First-principles data

* Mg₆TiO₈ (Fm3̄m), +2% uniaxial strain along [001]: LAK orientationally averaged effective hole mass (harmonic average) 1.936 m_e